DFT results

Q: What does r²SCAN+D4 give for AlB3AsSb3 in Pmm2, #25?
A: The volume is 19.2 Å³/atom.

Q: What does PET-OMAD-S (machine-learned potential) give for stannite Cu2CdSiTe4 in I-42m (+1.5% biaxial strain in the (001) plane)?
A: The volume is 27.7 Å³/atom.

Q: What does mBEEF give for SnSi5 in P3m1, #156 (+3% isotropic strain within the (0001) plane)?
A: The volume is 23.2 Å³/atom.

Task: estimate the DFT (PBEsol) result for YAl2 (yttrium dialuminide) in P6/mmm, #191 (+2% isotropic strain within the (0001) plane).
Answer: volume 20.9 Å³/atom

Q: What does DFT (LDA) give for In3Ga2Al2P7 in I-4m2?
A: The volume is 21.9 Å³/atom.

Task: estimate the r²SCAN+rVV10 result for Mg2Mn2SiGe in Imma (remark: not the ground state).
Answer: volume 16.8 Å³/atom

Task: estimate the AM05 result for PdNiSn4 in P4/mmm, #123.
Answer: volume 21.0 Å³/atom

Task: estimate the r²SCAN+SOC result for MgBe5S2Te4 in P3m1, #156 (-3% [0001] uniaxial strain).
Answer: volume 21.0 Å³/atom

Task: estimate the DFT (LDA) result for LaCu2Ga2 in I4/mmm, #139.
Answer: volume 17.5 Å³/atom

Q: What does HISS give for ZrFe4Au in F-43m, #216 (-0.5% isotropic strain within the (001) plane)?
A: The volume is 14.9 Å³/atom.

Q: What does MACE-MPA-0 (machine-learned potential) give for GaO (gallium(II) oxide) in Immm, #71?
A: The volume is 13.5 Å³/atom.

Q: What does BEEF-vdW give for Au5Ag in Cmmm, #65 (-1% [010] uniaxial strain)?
A: The volume is 18.6 Å³/atom.